| Formula | Symmetry | Case | Functional | Static dielectric constant κ |
|---|---|---|---|---|
| MgZn5O6 | P-3m1 | under 3 GPa | r²SCAN | 19.3 |